First-principles data

compound & space group & method & result \\
\hline
AgCoF3 & R-3c & r²SCAN+U shifted to the HSE06 gap & static refractive index n(0) 1.68; ion-clamped dielectric constant 2.81; index of refraction at 589 nm 1.70; long-wavelength birefringence 0.001; Δn(589 nm) 0.001; Abbe number 42 \\
Chevrel LiMo6Se8 & - & r2SCAN meta-GGA & elastic stiffness C11 50.5 GPa; elastic stiffness C12 37.5 GPa; elastic stiffness C13 34.2 GPa; elastic stiffness C33 113 GPa; elastic stiffness C44 23.7 GPa; elastic stiffness C14 9.8 GPa \\
EuIr2Ge2 & I4/mmm & r2SCAN meta-GGA & germanium 4s occupation number per atom 1.3; germanium 4s band centre (filled states only, Fermi level at zero) -9.84 eV; germanium 4p occupation number per atom 2.7; germanium 4p band centre (filled states only, Fermi level at zero) -4.25 eV \\
TaMoC & C2/m & r2SCAN meta-GGA & electronic DOS at the Fermi energy 0.37 per eV per atom \\
NiV3(PO4)4 & Pm & r²SCAN+U & electron density-of-states effective mass 3.2 mₑ; conduction band effective density of states N_c at 300 K 1.4e+20 per cm³; E(next same-spin CB) − E(lowest CB) 0.37 eV; absolute energy difference between the majority- and minority-spin conduction band edges 1.13 eV; effective mass of holes 5.6 mₑ; density of states effective mass of holes 3.8 mₑ \\
RbBe2P3O10 & C2/c & r2SCAN meta-GGA & electron m* at 5° relative to the a axis 0.53 mₑ; conduction-band effective mass along b 0.55 mₑ; electron effective mass in a direction tilted 5 degrees from the perpendicular to the ab plane 0.57 mₑ \\
Hf2PdGa2 & P4/mbm & r2SCAN meta-GGA & Hf-5d N(E_F) per eV per Hf atom 0.58; Pd-4d N(E_F) per eV per Pd atom 0.17; Ga-4s N(E_F) per eV per Ga atom 0.017; Ga-4p N(E_F) per eV per Ga atom 0.14 \\
MoCr10C3 & Fm-3m & r2SCAN meta-GGA & max. atomic-sphere spin moment m_s 2.14 μB \\
Nb2CrRu & P4/mmm & r2SCAN meta-GGA & real permittivity ε′ at 633 nm -3.4; ε_2 at 633 nm 38 \\
CrV3O9 & C2/c & r²SCAN+U shifted to the HSE06 gap & index of refraction for b-polarized light (589 nm) 2.17; refractive index at 22° from [001] at a wavelength of 589 nm 2.18; n(589 nm) at 58° from the a axis 2.20 \\
YIrSi2 & Cmcm & r2SCAN meta-GGA & yttrium 4d occupation number per atom 2.1; yttrium 4d band centre (filled states only, Fermi level at zero) -2.72 eV; iridium 5d occupation number per atom 8.2; iridium 5d band centre (filled states only, Fermi level at zero) -3.50 eV; silicon 3p occupation number per atom 2.8; silicon 3p band centre (filled states only, Fermi level at zero) -3.87 eV \\
Cs2CuCl2F4 & I4/mmm & r2SCAN meta-GGA & shortest Cu–F bond length 1.86 Å; distance between nearest chlorine atoms 2.07 Å; shortest Cs–F bond length 3.18 Å \\